[PET-OMat-S (machine-learned potential)] YRh2NiSi2 in Imma, Au substituting for Ni, 1 in 6: substitution energy E_sub = 1.16 eV
[BLYP] Cd₃S₂Se in C2/c (remark: doubtful: it includes the strain energy of another functional's geometry): formation enthalpy = -0.51 eV per atom
[r²SCAN+SOC] Au in Fm-3m, Sc substituting for Au, 1 in 27: N(E) within ~0.4 eV of E_F = 0.334 states/eV per atom
[r2SCAN] Ga₂CuV in P4/mmm, neutral C in an interstitial position (Cᵢ), 32-atom simulation cell: largest atomic shift in the host crystal = 0.204 angstrom
[r²SCAN+SOC] Mo₄V₃ in R3̄, neutral vanadium vacancy (Vac_V), 28-atom simulation cell: N(E) within ~0.4 eV of E_F = 0.789 states/eV per atom
[HSE06] OsSbS in P2₁/c (remark: doubtful: two programs disagree under PBEsol): formation enthalpy = -0.40 eV per atom
[r2SCAN] scheelite WCaO₄(101) surface, film thickness 14.2 Å: electron affinity (EA) = 1.82 eV
[HSE06+D3(BJ)] SnHfS₃Te in Cm, neutral Hf vacancy (V_Hf) (4-fold site), 24-atom supercell, elemental reference states (remark: doubtful: it includes the strain energy of another functional's geometry): energy of formation = 5.88 eV
[PET-MAD-S 1.6 (machine-learned potential)] B₄PAs₂Sb in Cm, neutral P on the Sb site (P_Sb), 48-atom supercell, elemental reference states (remark: doubtful: the cell isn't fully relaxed): energy of formation = -1.61 eV
[r2SCAN] Cu3GeO4 in Pmn21, (010) surface, 10.9 Å film: net magnetic moment μ = 0.12 μB per atom
[sX-LDA] InSiTe3, sheet: theoretical widest gap in the density of states around E_F = 1.201 eV, theoretical HOMO-LUMO gap = 1.201 eV
[HISS+SOC] CoGe₂, (100) thin film, thickness ~7 Å, Pt replacing the outermost Co atoms: electron work function = 4.94 eV
[r2SCAN] Co₄FeMn₅ in P4/mmm (remark: doubtful): net magnetic moment μ = 1.92 μB per atom
[r²SCAN+D3(BJ)] MgI2 in P3m1, sheet, 1 layer: electron affinity (EA) = 2.44 eV
[HISS] D019 Fe3Sn in P63/mmc, In substituting for Fe, 1 in 18 (remark: doubtful: the cells may be in different spin or electronic states, so their differences needn't come from the stated change): N(E) within ~0.4 eV of E_F = 0.228 states/eV per atom, spin polarization near the Fermi level = -13.34 %, net spin magnetic moment per cell = 49.62 μ_B, highest spin magnetic moment among all atomic sites = 3.211 μ_B
[r2SCAN] Al₄CuPdY₂(010) surface in Amm2, film thickness 4.2 Å: surface energy σ = 1.54 J/m²
[PBEsol] Al₃PtY₄ in Pmm2, substitutional Ir on the Pt site (Ir_Pt), 1 in every 4 substituted: N(E) within ~0.4 eV of E_F = 0.855 states/eV per atom
[r2SCAN] Co₃U in C2/m: lattice constant a = 8.192 angstrom, cell parameter along the b axis = 4.730 angstrom, c-axis length = 8.407 angstrom
[HSE06] L10 IrNb, substitutional Sb on the Nb site (Sb_Nb), 1 in every 16 substituted: N(E) within ~0.4 eV of E_F = 0.601 states/eV per atom
[r2SCAN] IrNa₂O₄(001) surface in C2/m, film thickness 5.2 Å: N(E) within ~0.2 eV of E_F = 0.445 states/eV per atom, spin polarization near the Fermi level = 98.95 %, highest spin magnetic moment among all atomic sites = 0.498 μ_B
[r²SCAN+rVV10] SnPbSSe(112̄0) surface in R3m, film thickness 10.5 Å (remark: doubtful: the cells may differ in a second way, such as a distortion that only some of them made, so their differences needn't come from the stated change): valence band maximum below the vacuum level = 4.45 eV
[r2SCAN] Pd₂PtFe₂Mn in P1̄: N(E) within ~0.4 eV of E_F = 0.586 states/eV per atom, spin polarization near the Fermi level = -51.83 %, highest spin magnetic moment among all atomic sites = 3.951 μ_B
[LDA] NaCNS in Pnma, (110) surface, 9.6 Å film: theoretical minimum direct energy gap = 3.311 eV
[PBEsol] Ca₂Sr₃Ba₄ in C2/m: cell volume per atom = 51.4 Å³ per atom
[r2SCAN] In₂AgAsS₂ in I4̄m2, substitutional Te on the As site (Te_As), 1 in every 5 substituted: theoretical HOMO-LUMO gap = 0.000 eV
[HSE06] zinc blende InP in F4̄3m, substitutional Hf on the In site (Hf_In), 1 in every 16 substituted (remark: doubtful: it includes the strain energy of another functional's geometry): substitution energy E_sub = 0.43 eV
[r²SCAN+D3(BJ)] SnGeBi₄Se₈ in Cm: theoretical minimum direct energy gap = 0.180 eV
[r²SCAN+D3(BJ)-ATM] cubic antiperovskite Ca₃GeO, substitutional W on the Ca site (W_Ca), 1 in every 24 substituted (remark: doubtful): substitution energy E_sub = 5.43 eV
[HSE06] SnPb₃Se₄ in Pmn2₁, neutral Se vacancy (V_Se) (site 3 of 3), 32-atom simulation cell: theoretical widest gap in the density of states around E_F = 0.524 eV, theoretical HOMO-LUMO gap = 0.524 eV
[r²SCAN+rVV10] Ta₃B₂ in P4/mbm, substitutional Ni on the Ta site (Ni_Ta) (6-fold site), 1 in every 18 substituted: N(E) within ~0.4 eV of E_F = 0.341 states/eV per atom
[HSE06] Na₂KCsSe₂ in P4mm: cell volume per atom = 31.8 Å³ per atom
[LDA] Mn5Rh in P-62m, (10-10) surface, 11.3 Å film (remark: doubtful: the cells may be in different spin or electronic states, so their differences needn't come from the stated change): electron work function = 4.56 eV